* CuAl2 in I4/mcm, randomly placed Mg atoms on Al sites, 2.9 per 100 lattice sites, or 4% of the Al sites: r2SCAN on PBEsol geometries rough share of the projected density of states at the Fermi level (on Cu) 55 %, rough share of the projected density of states at the Fermi level (on Al) 44 %, rough share of the projected density of states at the Fermi level (on Mg) 1 %
* Ta in No. 229, Mo randomly substituted for Ta, 6.0 for every 100 atomic sites of the perfect crystal: r2SCAN on PBEsol geometries rough share of the projected density of states at the Fermi level (on Ta) 96 %, rough share of the projected density of states at the Fermi level (on Mo) 4 %
* TiSi2 in Fddd, randomly placed Mg atoms on Ti sites, 11.9 per 100 lattice sites, or 36% of the Ti sites: r2SCAN on PBEsol geometries rough share of the projected density of states at the Fermi level (on Ti) 66 %, rough share of the projected density of states at the Fermi level (on Si) 33 %, rough share of the projected density of states at the Fermi level (on Mg) 1 %
* Ru in No. 194, Nb randomly substituted for Ru, 3.1 for every 100 atomic sites of the perfect crystal: r2SCAN on PBEsol geometries rough share of the projected density of states at the Fermi level (on Ru) 98 %, rough share of the projected density of states at the Fermi level (on Nb) 2 %